Within RPBE+D4, W substituting for Co at the Si-terminated CoSi2(111)/bilayer graphene coincidence interface (interfacial area of 1.10 nm² per solute, 3:7 surface-cell matching, rotated 10.9°, strains of 0.1% and 0.1% applied to the graphene) (remark: not checked against measurements; an idealized interface, with no sites tried inside the graphene) is found to have a segregation energy from its most stable form, off the lattice sites beside an empty Co site, in bulk CoSi2 (negative if bound) (most stable site) of -1.16 eV.

Within r²SCAN on r²SCAN+rVV10 geometries, a surface Zr atom (bonded to 6 O, and to Cl of the adsorbate; 1.3 Å below the adsorbate-free surface's top heavy atom; one of 2 alike) beside intact adsorbed BCl3 on bare monoclinic ZrO2(-111) (coverage 0.75 per nm²) is found to have a ground-state q_Bader(Zr) of 2.63 e, a Q_Bader of Zr (final state, incl. core-hole charge) of 2.66 e and a spread of the Zr 3d5/2 initial-state shifts across like atoms (highest minus lowest) of 0.06 eV.

Within RPBE, Co_6 cluster on the clean distorted cubic TaN(100) surface (lowest-lying isomer found, unreacted with the support) (remark: the same calculation in r2SCAN+rVV10 missed its lab check; the intact adatom is only metastable; a soft, vacancy-free slab, unlike the real crystal) is found to have a −E_form per atom of the adsorbed cluster, relative to isolated adatoms (positive = stable) of 0.79 eV and a single-atom removal energy, referenced to an isolated adatom on the surface of 1.10 eV.

An ordered monolayer of the sulfonic acid C8H18O3S (R-SO3H → RSO3* + ½ H2, R = octyl) on bare (110) surface of NiAl (coverage 3.46 molecules nm⁻², 2 per surface cell) was studied in r²SCAN+rVV10 on rev-vdW-DF2 geometries (remark: not checked against measurements), where its grafting energy per molecule from the vapour onto the ungrafted surface (favourable when negative) equals -2.44 eV and its Φ_bare equals 4.88 eV.